Crystal & Space group & System & Functional & Remark & Electron effective mass [m_e] & experiment \\
\hline
InS & No. 12 & ε$_{biax}$ = -0.5% in the (001) plane & r²SCAN+rVV10 & - & 0.32 & unstrained InS (orthorhombic, Pnnm): electron mass 0.4 m_e \\
PbSnO$_2$ & No. 36 & 1.5 GPa & PBE+rVV10L & doubtful: the k-points may have missed a band edge, or a crossing of bands & 0.26 & - \\